Relaxed structures from a DFT study of the recoil ejection of Al from the surface of initially bare Al(111), then modified (added O: 3.6 per nm²)

They can include metastable forms, forms that only their symmetry keeps from distorting, and reference structures, such as a clean host or a free molecule. Many lattices were held, and may come from another functional. Learned potentials proposed many of the starting structures, and made any amorphous part.

A slab (60 Al and 3 O atoms), relaxed in r2SCAN with the first 24 atoms held:
63
Lattice="9.7696 0 0 -4.8848 8.4608 0 0 0 24.1" pbc="T T F"
Al 3.256 0 2
Al 8.141 0 2
Al 0.814 1.41 2
Al 5.699 1.41 2
Al -1.628 2.82 2
Al 3.256 2.82 2
Al 0.814 4.23 2
Al 5.699 4.23 2
Al -1.628 5.641 2
Al 3.256 5.641 2
Al -4.071 7.051 2
Al 0.814 7.051 2
Al 1.628 0 4.303
Al 6.513 0 4.303
Al -0.814 1.41 4.303
Al 4.071 1.41 4.303
Al 1.628 2.82 4.303
Al 6.513 2.82 4.303
Al -0.814 4.23 4.303
Al 4.071 4.23 4.303
Al -3.256 5.641 4.303
Al 1.628 5.641 4.303
Al -0.814 7.051 4.303
Al 4.071 7.051 4.303
Al 2.432 1.388 6.654
Al 7.322 1.404 6.668
Al -0.013 2.812 6.683
Al 4.885 2.796 6.66
Al 2.41 4.228 6.663
Al 7.325 4.216 6.683
Al -0.007 5.631 6.689
Al 4.869 5.621 6.654
Al -2.43 7.022 6.664
Al 2.428 7.036 6.677
Al -0.007 8.442 6.677
Al 4.861 8.45 6.66
Al 0.806 1.403 9.008
Al -1.628 2.822 9.027
Al 3.262 2.796 9.003
Al 0.825 4.216 9.022
Al 5.695 4.221 9.008
Al -1.648 5.644 9.023
Al 3.237 5.633 9.039
Al 5.674 7.044 9.003
Al -1.627 8.441 9.04
Al 8.127 0.006 9.067
Al 5.71 1.402 9.067
Al 0.808 7.041 9.05
Al 1.672 2.77 11.34
Al 6.447 5.654 11.341
Al 1.573 0.011 11.352
Al -0.77 1.492 11.377
Al 4.078 1.459 11.386
Al 6.56 2.9 11.378
Al -0.825 4.212 11.381
Al 4.106 4.189 11.352
Al 4.109 7.082 11.385
Al 1.707 5.553 11.499
Al -0.93 7.075 11.5
Al 6.603 0.157 11.561
O 0.005 5.649 12.143
O 4.894 0.025 12.174
O 2.459 7.072 12.174
